Calculated properties

Task: estimate the RPBE//rev-vdW-DF2 result for CH on Ni/Si-terminated NiSi(111) with 7.8 preadsorbed Si atoms per nm² (supercell area of 1.16 nm²) (remark: the same calculation in rev-vdW-DF2 missed its lab check on clean surfaces; the surface itself rearranges).
Answer: formation energy (against CH4(g) and H2(g)) 1.11 eV and change in adsorption energy from the clean surface (positive if weaker) -0.19 eV

Q: What does harmonic transition-state theory on optB88-vdW//rev-vdW-DF2 give for the elementary step CH₃CH₂CH₂CH₂* + * → CH₃CH₂CH₂CH* + H* on tetragonal WSi₂(112) with Si termination (remark: the same calculation in rev-vdW-DF2 missed its lab check on barriers; the barrier may be too low, as DFT didn't follow the whole path)?
A: The log10 of the forward rate constant in s⁻¹ (200 °C) is -3.2, the log10 of the forward rate constant in s⁻¹ (300 °C) is -0.4, the log10 of the forward rate constant in s⁻¹ (400 °C) is 1.6 and the log10 of the backward rate constant in s⁻¹ (300 °C, per site at unit coverages) is 2.8.

Q: What does GGA-PBEsol give for Rh self-diffusion along the coincidence interface of Rh(111) with Si-terminated 3C-SiC(111) (4:3 heterointerface supercell, azimuthal angle 30°, misfit strain of 0.7% and 0.7% accommodated in SiC) (remark: the same calculation in r2SCAN missed its lab check; an idealized interface; metastable, as the host can rebuild around the defect; may depend on the cell's width)?
A: The formation energy of the Rh self-interstitial is 3.49 eV.

Q: What does GGA-PBEsol give for phosphorus solute at the Σ5 (210)[001] coincidence-site-lattice symmetric tilt boundary in bcc molybdenum (one segregated atom for every 0.89 nm² of boundary) (remark: only its sign in r2SCAN was checked against measurements)?
A: The Rice-Wang change in the work of separation per solute atom (negative if embrittling) (solute left where the cleavage finds it) is -0.49 eV.

Task: estimate the r²SCAN+rVV10 result for a surface O atom (bonded to Si, and to Zr of the adsorbate; 0.2 Å below the adsorbate-free surface's top heavy atom) beside the adsorbed product of the step O-Zr(C5H5)(NMe2)2* + O3 → O-Zr(C5H5)(NMe2)(NMeCH2-OOOH)* (earlier: ZrCp(NMe2)3 binds at O-H and loses NMe2 as HNMe2) on α-cristobalite SiO2(101) with 4.9 single silanols per nm² (coverage 0.61 per nm²) (remark: the product may have lower forms).
Answer: bond length O-Si 1.61 Å and bond length O-Zr (to the adsorbate) 1.99 Å

Task: estimate the harmonic transition-state theory on r²SCAN+rVV10//rev-vdW-DF2 result for the reaction Al(CH₃)₂Cl₂* + TaCl₄* → Ta(CH₃)Cl₄* + Al(CH₃)Cl₂* on the Al-terminated Al₃Ta(110) surface (remark: the same calculation in rev-vdW-DF2 missed its lab check on barriers; the saddle is only one stage's, and another may be higher; DFT didn't follow the whole path; further bonds break past the saddle).
Answer: log10 of the backward rate constant in s⁻¹ (300 °C, per site at unit coverages) -7.3

Task: estimate the LDA result for w-GaN:B with B at 8.33% of cation sites ((0001) film, ε_xx = ε_yy = -3%, single SQS cell (Ga₄₄B₄N₄₈)) (remark: the same calculation in r2SCAN+rVV10 missed its lab check).
Answer: optical permittivity perpendicular to c 5.43 and optical permittivity along c 5.90

Task: estimate the rev-vdW-DF2 result for Si in place of one Al atom in the top plane of the Al-terminated NiAl(100) surface (remark: this method missed its lab check on pure metals; the clean slab may be magnetic).
Answer: substitution energy (Si taken from solid Si, Al returned to solid Al) 0.33 eV